Simulation summary

formula	measured	method	calculated widest gap in the density of states around EF [eV]	calculated electronic gap between occupied and empty levels [eV]
cubic barium tin oxide	band gap 3.1 eV (perovskite)	r²SCAN+rVV10	1.678	1.678